Calculated properties

Au2Ag3(001) slab [Immm], 14.3 Å slab by DFT-PBEsol → surface formation energy 1.12 J m⁻²
In2PSb [P-3m1], (10-10) surface, 3.4 Å film by DFT-PBEsol → surface formation energy 0.53 J m⁻²
ScPdIn2 [C2/m], (110) surface, 9.0 Å film by hybrid DFT (HSE06) (remark: doubtful: it includes the strain energy of another functional's geometry) → surface formation energy 1.06 J m⁻²
mercuric selenide (HgSe) [Pmmn], (001) face, 12.8 Å slab by GAM (remark: doubtful: it includes the strain energy of another functional's geometry) → surface formation energy 0.29 J m⁻²
Ag4Zn5Al(110) slab [P4/mmm], 5.9 Å slab by PET-MAD-S 1.6 (machine-learned potential) → surface formation energy 1.04 J m⁻²
V4Fe4Ir5(100) slab [I4/m], 14.1 Å slab by SevenNet-l3i5 (machine-learned potential) → surface formation energy 2.69 J m⁻²
beryllium diphosphide (BeP2) [P41212], (001) face, 8.5 Å slab by PET-OMat-S (machine-learned potential) → surface formation energy 0.73 J m⁻²
CrRu2(100) slab [Pnma], 7.7 Å slab by r²SCAN+rVV10 (remark: doubtful: it includes the strain energy of another functional's geometry) → surface formation energy 3.48 J m⁻²
RbNaZnS2(100) slab [C2/c], 10.1 Å slab by MS1 (remark: doubtful: it includes the strain energy of another functional's geometry) → surface formation energy 0.52 J m⁻²
ZrTa4C5(001) slab [I4/mmm], 11.2 Å slab by optPBE-vdW (remark: doubtful: it includes the strain energy of another functional's geometry) → surface formation energy 1.82 J m⁻²
Cs2LiSb(010) slab [Cmcm], 13.1 Å slab by HISS (remark: doubtful: it includes the strain energy of another functional's geometry) → surface formation energy 0.43 J m⁻²
ZrAu [P4/mmm], (101) surface, 9.8 Å film by rSCAN (remark: doubtful: it includes the strain energy of another functional's geometry) → surface formation energy 1.48 J m⁻²
Cs4TlCl5(110) slab [I4], 15.1 Å slab by N12 (remark: doubtful: it includes the strain energy of another functional's geometry) → surface formation energy 0.11 J m⁻²
RuPt5Pd4(101) slab [P4/mmm], 10.8 Å slab by DFT-PBEsol → surface formation energy 2.29 J m⁻²
LaRuSbO6(11-20) slab [P312], 5.3 Å slab by DFT (r2SCAN) → surface formation energy 1.06 J m⁻²
V3S4 [C2/m], (110) surface, 12.2 Å film by DFT (LDA) (remark: not the ground state; doubtful: it includes the strain energy of another functional's geometry) → surface formation energy 1.36 J m⁻²
Y3PtZn2(10-10) slab [P-3m1], 8.5 Å slab by hybrid DFT (HSE06) (remark: doubtful: it includes the strain energy of another functional's geometry) → surface formation energy 1.18 J m⁻²
Cs2BaCd2O4(010) slab [C2/m], 5.9 Å slab by hybrid DFT (HSE06) → surface formation energy 0.40 J m⁻²
Sr2Pd [Pnma], (001) surface, 14.5 Å film by r²SCAN+SOC (remark: doubtful: it includes the strain energy of another functional's geometry) → surface formation energy 0.41 J m⁻²
ZrCo4P2(001) slab [P42/mnm], 7.0 Å slab by DFT-PBEsol → surface formation energy 2.71 J m⁻²
Fe4ZnGa(010) slab [C2/m], 6.0 Å slab by DFT (r2SCAN) → surface formation energy 1.99 J m⁻²
Ta2SnSe4 [Imm2], (100) surface, 8.5 Å film by vdW-DF2 (remark: doubtful: it includes the strain energy of another functional's geometry) → surface formation energy 0.50 J m⁻²
Nb2PtGa3(10-10) slab [P63/mmc], 8.9 Å slab by DFT-PBEsol → surface formation energy 1.83 J m⁻²
Cd2HgS2Te [I-4m2], (100) surface, 4.3 Å film by DFT (LDA) (remark: doubtful: it includes the strain energy of another functional's geometry) → surface formation energy 0.40 J m⁻²